Simulation summary

When Cl (Cmce) is calculated with rev-vdW-DF2, the energy relative to the P21/c phase is -9.16 meV atom⁻¹.